Computed values

## CuNbSbSi in No. 129
r2SCAN+rVV10 results
formation energy: -0.21 eV/atom

## MgO$_4$Ti$_3$ in No. 2
r2SCAN+U results
formation energy: -2.69 eV/atom

## CaGa$_5$Si$_3$ in No. 63
r²SCAN results
formation energy: -0.10 eV/atom

## Mg$_3$Sn in No. 194
r²SCAN results
formation energy: -0.11 eV/atom

## O$_7$STe$_2$ in No. 31
HSE06+D3 results
formation energy: -1.17 eV/atom

## Mg14AlCr3O6(CO3)14 in R3
r²SCAN results
formation energy: -2.23 eV/atom

## Pd$_5$Te$_4$ in No. 3
r2SCAN+rVV10 results
formation energy: -0.35 eV/atom

## Ca3LaAlAs4 in P21/c
r²SCAN results
formation energy: -1.37 eV/atom

## BiSnF5 in Pbca
r2SCAN+rVV10 results
formation energy: -2.55 eV/atom

## FeO$_2$Tl in No. 186
r²SCAN results
formation energy: -1.33 eV/atom

## Fe$_2$Ga$_2$Ge$_3$ in No. 115
r²SCAN results
formation energy: 0.00 eV/atom

## MoRe$_2$Ti in No. 225
r²SCAN results
formation energy: -0.34 eV/atom

## BIn$_9$ in No. 11
r²SCAN results
formation energy: 0.04 eV/atom

## NiO$_5$SrY$_2$ in No. 19
r2SCAN+U results
formation energy: -3.12 eV/atom

## brezinaite (Cr3S4) in C2/m
r²SCAN results
formation energy: -0.98 eV/atom
expt.: formation enthalpy -599.2 kJ/mol (brezinaite, 298.15 K)

## Ba$_2$MgN$_3$Sm in No. 11
r²SCAN results
formation energy: -0.96 eV/atom

## Ba3Zn3N4 in C2
r²SCAN results
formation energy: -0.45 eV/atom

## CuSiZr$_2$ in No. 62
r²SCAN results
formation energy: -0.61 eV/atom

## CaMgO$_2$ in No. 166
r²SCAN results
formation energy: -3.00 eV/atom

## InMn$_2$Te$_5$Ti in No. 143
r2SCAN+rVV10 results
formation energy: -0.58 eV/atom

## BaPbSn in No. 186
r2SCAN+rVV10 results
formation energy: -0.65 eV/atom

## ordered Be$_2$GaGe$_{1.5}$Si$_{0.5}$N$_5$ in No. 4
r2SCANh results
formation energy: -0.87 eV/atom

## LaN$_4$ScSr$_3$ in No. 14
r²SCAN results
formation energy: -1.17 eV/atom

## S$_6$Sb$_3$V in No. 11
r2SCAN+rVV10 results
formation energy: -0.53 eV/atom